Simulation summary

HSE06@PBE gives tetragonal SSn (space group P4/nmm) (started as Cmce) (remark: doubtful: differences from other cells or methods may come from unequal k-meshes, smearings or other settings) a computed band gap of 0.60 eV. In the lab, SSn (phase not stated) shows a band gap of 1.1 eV (indirect, bulk).
BEEF-vdW gives ZnLuAlSe4 (space group I-4) a volume of 28.7 Å³/atom.
HSE06 gives tetragonal AlNbW2 (space group I4/mmm) a computed band gap of 0.00 eV.
PBEsol predicts that orthorhombic Pd6TiY (space group Pmm2) has a lowest optical phonon at the zone centre (negative if imaginary) of 79.51 cm⁻¹.